| Crystal | Space group | Method | Result |
|---|---|---|---|
| YFeAl | Imma, no. 74 | r²SCAN | shear modulus 54 GPa; Young's modulus 134 GPa |
| Th3Bi2N2 | C2/m, no. 12 | the RPA on the volume (on r2SCAN's orbitals) | volume by the RPA 25.21 Å³ per atom |
| TaCo3 | R-3m, no. 166 | GGA-PBEsol | net magnetic moment 0.00 μB/atom |
| Li2BiTe3 | P-1 | r²SCAN | net magnetic moment 0.00 μB/atom |
| Pd3Cu5 | Cmmm, no. 65 | r²SCAN | net magnetic moment 0.00 μB/atom |
| ZnBeTe2 | I-42d, no. 122 | r2SCAN+rVV10 | formation energy -0.49 eV/atom |
| YBi(PO4)2 | I-4m2, no. 119 | r²SCAN | bulk modulus 138 GPa |
| CaFeAl4 | Pmma, no. 51 | r²SCAN | volume 17.8 Å³/atom |